First-principles data

Within r²SCAN, Zr4MoNi [F-43m] is found to have an ω_p of 1.53 eV, a v_F,rms of 1.48 ×10⁵ m/s and a ρλ of 34.3 ×10⁻¹⁶ Ω m².

MnPt6Cu [P4/mmm] was studied in r²SCAN, where its ω_p equals 4.70 eV, its v_F,rms equals 3.86 ×10⁵ m/s, its ρλ equals 9.70 ×10⁻¹⁶ Ω m², its minimum unscreened plasma frequency equals 4.45 eV, its maximum Drude plasma frequency equals 4.82 eV and its best-axis ρλ equals 9.20 ×10⁻¹⁶ Ω m².

Sc6Au5Zn [Cmmm] was studied in r²SCAN, where its ω_p equals 3.56 eV, its v_F,rms equals 3.90 ×10⁵ m/s, its ρλ equals 16.3 ×10⁻¹⁶ Ω m², its minimum unscreened plasma frequency equals 3.17 eV, its maximum Drude plasma frequency equals 4.14 eV and its best-axis ρλ equals 13.1 ×10⁻¹⁶ Ω m².

La2RhCu3As4 [P-4m2] was studied in r²SCAN, where its ω_p equals 3.88 eV, its v_F,rms equals 4.60 ×10⁵ m/s, its ρλ equals 17.3 ×10⁻¹⁶ Ω m², its minimum unscreened plasma frequency equals 2.90 eV, its maximum Drude plasma frequency equals 4.28 eV and its best-axis ρλ equals 14.8 ×10⁻¹⁶ Ω m².

Within r2SCAN+rVV10, BiSn2Te4 [Fdd2] is found to have an ω_p of 1.87 eV, a v_F,rms of 3.80 ×10⁵ m/s, a ρλ of 56.2 ×10⁻¹⁶ Ω m², a minimum unscreened plasma frequency of 1.53 eV, a maximum Drude plasma frequency of 2.04 eV and a best-axis ρλ of 47.8 ×10⁻¹⁶ Ω m².

Within r²SCAN, Lu2Ni2In [Cmmm] is found to have an ω_p of 4.67 eV, a v_F,rms of 5.77 ×10⁵ m/s, a ρλ of 13.7 ×10⁻¹⁶ Ω m², a minimum unscreened plasma frequency of 2.92 eV, a maximum Drude plasma frequency of 5.45 eV and a best-axis ρλ of 9.99 ×10⁻¹⁶ Ω m².

CaLa2HfP4 [P2/m] was studied in r²SCAN, where its ω_p equals 1.44 eV, its v_F,rms equals 4.12 ×10⁵ m/s, its ρλ equals 103 ×10⁻¹⁶ Ω m², its minimum unscreened plasma frequency equals 1.31 eV, its maximum Drude plasma frequency equals 1.50 eV and its best-axis ρλ equals 96.1 ×10⁻¹⁶ Ω m².

Within r²SCAN, Y2TiIr2 [C2/c] is found to have an ω_p of 2.33 eV, a v_F,rms of 2.22 ×10⁵ m/s, a ρλ of 21.6 ×10⁻¹⁶ Ω m², a minimum unscreened plasma frequency of 2.08 eV, a maximum Drude plasma frequency of 2.73 eV and a best-axis ρλ of 16.1 ×10⁻¹⁶ Ω m².